bilayer of GaSe-type GaInS2 (S-In-Ga-S from the bottom) on PtSe2 sliding from AbC AccA to AbC BaaB stacking, sites lettered from the bottom, anions in capitals, strained to a common lattice
functional: HSE06-D3(BJ) on r²SCAN+rVV10 geometries
remark: not checked against measurements
change in the vacuum-to-vacuum electric potential difference, top minus bottom: -59.5 mV
switchable 2D polarization (half the absolute change in out-of-plane dipole moment per unit area): 0.263 pC/m

a bilayer of GaSe-type Ga2SSe (Se-Ga-Ga-S from the bottom) on PtSe2 sliding from AbC AbbA to AbC BccB stacking, sites lettered from the bottom, anions in capitals, strained to a common lattice
functional: HSE06-D3(BJ) on r²SCAN+rVV10 geometries
remark: not checked against measurements
change in the vacuum-to-vacuum electric potential difference, top minus bottom: -63.4 mV
switchable 2D polarization (half the absolute change in out-of-plane dipole moment per unit area): 0.281 pC/m

PtSe2-supported SnSSe layer (S-Sn-Se bottom to top) under the AbC AcB → AbC BaC sliding transition, sites lettered from the bottom, anions in capitals, strained to a common lattice
functional: rev-vdW-DF2
remark: not checked against measurements; rough, as the gap is nearly or fully closed
change in the vacuum-to-vacuum electric potential difference, top minus bottom: -248.1 mV
switchable 2D polarization (half the absolute change in out-of-plane dipole moment per unit area): 1.098 pC/m

a bilayer of WSSe (Se-W-S from the bottom) on WSSe (S-W-Se from the bottom) sliding from AbA BcB to AbA CaC stacking, at -2% biaxial strain, sites lettered from the bottom, anions in capitals
functional: HSE06-D3(BJ) on r²SCAN+rVV10 geometries
remark: not checked against measurements
change in the vacuum-to-vacuum electric potential difference, top minus bottom: 53.7 mV
switchable 2D polarization (half the absolute change in out-of-plane dipole moment per unit area): 0.238 pC/m

parallel-stacked InTe bilayer (GaSe structure) along the AbbA BccB → AbbA CaaC sliding path, sites lettered from the bottom, anions in capitals
functional: HSE06-D3(BJ) on r²SCAN+rVV10 geometries
remark: not checked against measurements
change in the vacuum-to-vacuum electric potential difference, top minus bottom: 62.7 mV
switchable 2D polarization (half the absolute change in out-of-plane dipole moment per unit area): 0.277 pC/m

bilayer of GaSe-type Ga2SeTe (Te-Ga-Ga-Se from the bottom) on SnSe2 sliding from AbC AbbA to AbC BccB stacking, sites lettered from the bottom, anions in capitals, strained to a common lattice
functional: rev-vdW-DF2
remark: not checked against measurements; rough, as the gap is nearly or fully closed
change in the vacuum-to-vacuum electric potential difference, top minus bottom: 77.3 mV
switchable 2D polarization (half the absolute change in out-of-plane dipole moment per unit area): 0.342 pC/m